According to r2SCAN meta-GGA, Ni5Pd3 (P4/mmm) has a hyperbolic bandwidth of 0.00 eV and a mean ε2 over 800–2500 nm (interband only, no Drude term) of 47.

At the r2SCAN shifted to the HSE06 gap level, RbBaPuO4 (I4mm) shows a direct absorption onset at α = 1 μm⁻¹ of 3.15 eV, a calculated offset of the absorption onset above the band gap of 0.40 eV, a direct absorption onset at α = 10 μm⁻¹ of 3.61 eV, a direct absorption coefficient at 589 nm of 0.00 per μm and an ideal solar conversion efficiency of a 0.5 micron thick PV cell without phonon-assisted absorption of 2.0 %.